Simulation summary

According to r2SCAN, SnSe2O6 [Pa-3] (-0.75% uniaxial deformation along [001]) has a ρ of 4.446 g/cm^3, a mean nearest-neighbour (NN) spacing of 1.750 Å, a distance from oxygen to the closest atom in its first coordination shell of 1.712 Å, a largest O–ligand distance in the first coordination shell of 1.713 Å and a mean transverse strain ε_trans of 0.294 %. As measured, unstrained SnSe2O6 (α, cubic, Pa-3) has a density of 4.534 g/cm³ (single crystal, calculated from X-ray cell). At the r2SCAN+D3(BJ) level, ScB3N4 [C2/m] shows a ρ of 2.777 g/cm^3, a mean nearest-neighbour (NN) spacing of 1.539 Å, a lattice parameter a of 28.61 Å, a unit-cell edge length b of 2.595 Å, a c of 4.298 Å and a lattice parameter β (conventional cell) of 90.52 deg. According to PBEsol, IrCuAl [P3m1] has a ρ of 11.69 g/cm^3, a mean nearest-neighbour (NN) spacing of 2.538 Å, a lattice parameter a of 2.760 Å, a c of 6.089 Å and a mean distance d_avg of the 12 nearest atoms from the Ir site of 2.682 Å. According to PBE, Ba2SbNbO6 [Amm2] has a ρ of 5.756 g/cm^3, a mean nearest-neighbour (NN) spacing of 2.094 Å, a lattice parameter a of 8.280 Å, a unit-cell edge length b of 6.375 Å, a c of 6.398 Å and a mean distance d_avg of the 6 nearest atoms from the Sb site of 2.288 Å. According to PBEsol, LuGe2TaO6 [P4/mmm] has a ρ of 7.309 g/cm^3, a mean nearest-neighbour (NN) spacing of 2.131 Å, a lattice parameter a of 4.074 Å, a c of 8.174 Å and a mean distance d_avg of the 6 nearest atoms from the Lu site of 2.071 Å. At the PBEsol level, Ru2PtAgAl [I4mm] shows a ρ of 12.34 g/cm^3, a mean nearest-neighbour (NN) spacing of 2.611 Å, a lattice parameter a of 2.861 Å, a c of 17.50 Å and a mean distance d_avg of the 8 nearest atoms from the Ag site of 2.828 Å. According to PBEsol, CaPbZrTiO6 [Pmm2] has a ρ of 6.031 g/cm^3, a mean nearest-neighbour (NN) spacing of 2.014 Å, a lattice parameter a of 5.550 Å, a unit-cell edge length b of 5.586 Å, a c of 4.284 Å and a mean distance d_avg of the 4 nearest atoms from the Ca site of 2.373 Å. At the PBEsol level, YMn2Si2 [I4/mmm] shows a ρ of 5.599 g/cm^3, a mean nearest-neighbour (NN) spacing of 2.465 Å, a lattice parameter a of 3.845 Å, a c of 10.23 Å and a mean distance d_avg of the 16 nearest atoms from the Y site of 3.092 Å. In experiments on it, the density is 5.18 g/cm³ (ThCr2Si2 type, powder, 293 K, from lattice constants, neutron diffraction) and a = 3.943, c = 10.51 Å (ThCr2Si2 type, powder, 293 K, neutron diffraction). At the PBE level, cubic barium zirconate (4 GPa) shows a ρ of 6.248 g/cm^3, a mean nearest-neighbour (NN) spacing of 2.268 Å and a mean distance d_avg of the 6 nearest atoms from the Zr site of 2.094 Å. As measured, BaZrO3 (Pm-3m) at ambient pressure has a density of 6.26 g/cm³ (pycnometry). According to PBE, palladium antimonide [P6_3/mmc] (from an initial WZ structure) has a ρ of 7.501 g/cm^3, a mean nearest-neighbour (NN) spacing of 2.675 Å, a lattice parameter a of 4.634 Å, a c of 5.434 Å and a d_min(Pd–any atom) of 2.675 Å. Measurements on PdSb (sudburyite, P63/mmc) find a density of 9.41 g/cm³ (calculated from X-ray cell). According to PBEsol, NbAl2 [I4/mmm] has a ρ of 5.046 g/cm^3, a mean nearest-neighbour (NN) spacing of 2.732 Å, a lattice parameter a of 3.093 Å, a c of 10.10 Å and a mean distance d_avg of the 14 nearest atoms from the Nb site of 2.952 Å. According to PBE, LuBiAl2O6 [R32] has a ρ of 8.375 g/cm^3, a mean nearest-neighbour (NN) spacing of 1.988 Å, a lattice parameter a of 5.338 Å, a c of 12.87 Å and a mean distance d_avg of the 3 nearest atoms from the Bi site of 2.335 Å. At the PBEsol level, MnVAsPb [P3m1] shows a ρ of 9.503 g/cm^3, a mean nearest-neighbour (NN) spacing of 2.523 Å, a lattice parameter a of 3.266 Å, a c of 7.340 Å and a mean distance d_avg of the 6 nearest atoms from the Pb site of 2.855 Å. At the PBEsol level, Rb2AgInBr6 [Fm-3m] shows a ρ of 4.529 g/cm^3, a mean nearest-neighbour (NN) spacing of 2.921 Å, a lattice parameter a of 10.86 Å and a mean distance d_avg of the 12 nearest atoms from the Rb site of 3.839 Å. At the PBE level, InBAs2 [P-4m2] shows a ρ of 5.479 g/cm^3, a mean nearest-neighbour (NN) spacing of 2.302 Å, a lattice parameter a of 3.784 Å, a c of 5.831 Å and a mean distance d_avg of the 4 nearest atoms from the In site of 2.606 Å. At the PBE level, NdCoB2 [Pmn2_1] shows a ρ of 7.348 g/cm^3, a mean nearest-neighbour (NN) spacing of 2.052 Å, a lattice parameter a of 3.083 Å, a unit-cell edge length b of 5.331 Å, a c of 6.181 Å and a mean distance d_avg of the 7 nearest atoms from the Nd site of 2.894 Å.